cubic Pd2ZrGa in Fm-3m by DFT (r2SCAN) => average Bader charge of Pd -0.94 e, average Bader charge of Zr 1.74 e, average Bader charge of Ga 0.14 e